{"compound": "wurtzite AlN", "space_group": "P63mc", "system": "Ir on Al's site, charge 0, spin 1, about C3v symmetry, nucleus: Al with 4 N at 1.89 to 1.90 Å, 5.4 Å from the atom with the most spin, mean of 3 alike", "method": "DD-PBE0 on HSE06 geometries", "remark": "the isotropic part lacks core polarization", "²⁷Al Fermi contact coupling A_iso [MHz]": 0.39, "²⁷Al anisotropic hyperfine constant b (A∥ = a + 2b) [MHz]": 0.13}
{"compound": "alpha-Al2O3", "space_group": "R-3c", "system": "Mn on Al's site, charge -1, spin 5/2, about C3 symmetry, nucleus: Al with 6 O at 1.81 to 1.98 Å, 3.63 Å from the atom with the most spin, mean of 3 alike", "method": "PBEsol on HSE06 geometries", "remark": "the isotropic part lacks core polarization", "²⁷Al Fermi contact coupling A_iso [MHz]": 1.73, "²⁷Al anisotropic hyperfine constant b (A∥ = a + 2b) [MHz]": 0.44}